Calculated properties

1. a-Ga2O3, Ga atom (bonded to 4 O; to 5 O without the defect; 3.86 Å from the defect) at an O vacancy holding one H (charge +1; as H on metal; the missing O was bonded to 3 Ga; nearest metals Ga at 1.7 Å, Ga at 1.9 Å, Ga at 2.1 Å, Ga at 3.3 Å and Ga at 3.4 Å): r2SCAN meta-GGA (remark: not checked against measurements; a learned potential made the glass; without the cell's charged background, about 0.2 eV higher per unit of positive charge; with the core hole its sign may differ) initial-state Ga 1s binding energy relative to the average for gallium in the defect-free film 0.54 eV, change in the atom's initial-state Ga 1s binding energy on introducing the defect 0.43 eV
2. Si(100)-(2×1), with one H on each dimer atom, etch step (*Si)2(*SiH)CH + H2O2(g) → (*Si)2CH(OH) + *SiH(OH) (H2O2 breaking the C-Si dimer bond; C in place of the reacting Si atom), 1.18 nm² cell: HSE06-D3(BJ)//r2SCAN+rVV10 (remark: not checked against measurements) product energy with respect to the separated reactants -3.96 eV
3. gaseous Mo(OiPr)4: PBE0-D3(BJ) (remark: a ground state's spin is unsure) dipole moment μ 1.07 D, E_HOMO -4.99 eV, calculated HOMO-LUMO separation 4.12 eV, E_ZPVE 1028.8 kJ/mol, standard molar entropy at 298 K 702 J/(mol K), strongest infrared absorption peak, harmonic wavenumber 991 cm⁻¹
4. the gas-phase dissociative electron attachment e⁻ + Mo(allyl)(CO)2 → Mo(allyl)(CO)⁻ + CO: ωB97M-V//ωB97X-D3(BJ) (remark: not checked against measurements; a ground state's spin is unsure) thermochemical threshold at 0 K 0.84 eV